| Formula | Symmetry | System | Method | Remark | Relative change in volume ΔV/V0 [%] |
|---|---|---|---|---|---|
| ordered TiW0.5Mo0.5Co4 | P3m1 | under 6 GPa | PBEsol | - | -2.292 |
| Cu6 Ge1 | R-3m | under 2 GPa | r²SCAN | - | -1.287 |
| MgB2GeO6 | R-3 | at 2 GPa | HSE06 | - | -1.196 |
| Mo1 Rh2 Ta1 | P4/mmm | under 7.5 GPa | r²SCAN | - | -2.571 |
| Au3 Cu1 Ni2 Sn6 | P-31c | under 12 GPa | r²SCAN | - | -8.679 |
| Au1 Pd5 Sn3 | P63/mcm | under 2.5 GPa | r²SCAN | - | -1.614 |
| LiAlO2 | P63/mmc | at 8 GPa | HSE06 | - | -4.741 |
| Pt1 W8 | I4/mmm | under 8 GPa | r²SCAN | - | -2.424 |
| cinnabar (mercury sulfide) | P3221 | under 2 GPa | HSE06+D3 | doubtful: two programs disagree under rev-vdW-DF2 | -9.682 |
| Co1 Pd2 Pt2 | I4/mmm | under 10 GPa | PBEsol | - | -3.750 |
| Al3 La2 Zn5 | P-4m2 | under 1.5 GPa | r²SCAN | - | -1.888 |
| Ga5 In1 P2 Sb4 | P3m1 | under 3 GPa | r²SCAN | - | -4.616 |